Computed values

[rigid-ion Morse (force field)] tetragonal Ba2 O6 Sn1 Ti1 (P4/mmm, #123): volume = 13.4 Å³/atom
[DFT (PBEsol)] rhombohedral B2 N1 P1 (R3m, #160), (11-20) surface, film 5.8 angstroms in thickness: electron affinity = 4.27 eV
[r2SCAN meta-GGA] monoclinic Ba1 O6 Ru1 Sr1 Zr1 (Cm, #8) (remark: doubtful: it includes the strain energy of another functional's geometry): formation energy = -2.74 eV/atom
[vdW-DF-C09] trigonal As5 Cs3 O9 (P31m, #157): computed widest gap near the Fermi level = 3.123 eV, computed gap between filled and empty levels = 3.123 eV